First-principles data

monoclinic HfO2 (P21/c), baddeleyite cell with a < b < c and β = 100°, tensile strain along [001] under uniaxial-stress conditions by r²SCAN → distance between the Hf-O neighbours that the load stretches most (at 7.5% tensile strain) 2.439 Å, distance between the Hf-O neighbours that the load stretches most (at 7.8% tensile strain) 2.485 Å